Calculated properties

1. reconstructed NH2-bearing α-cristobalite SiO2(101) carrying 4.9 adsorbed HCl per nm², surface area of 1.63 nm² per cell: r2SCAN+rVV10 (remark: the surface is metastable, as it has a lower form) q_Si from Bader analysis before modification, averaged over surface Si that will bond to 1 added Cl 3.33 e, ⟨q_Bader⟩ after modification, surface Si coordinated by 1 added Cl 3.30 e, average backbond length to O before the modification for surface Si bound to 1 of the added Cl (intact backbonds only) 1.623 angstrom, mean Si–O back-bond length after modification, intact back bonds of surface Si bonded to 1 added Cl 1.610 angstrom
2. initially bare InP(110), after adsorbing 0.7 O per nm², 1.47 nm² cell: r2SCAN+rVV10 (remark: this coverage is unstable against its neighbours, or a lower structure was missed) q_P from Bader analysis before modification, averaged over surface P that will bond to 1 added O -0.82 e, ⟨q_Bader⟩ after modification, surface P coordinated by 1 added O 0.61 e, average backbond length to In before the modification for surface P bound to 1 of the added O (intact backbonds only) 2.528 angstrom, mean P–In back-bond length after modification, intact back bonds of surface P bonded to 1 added O 2.572 angstrom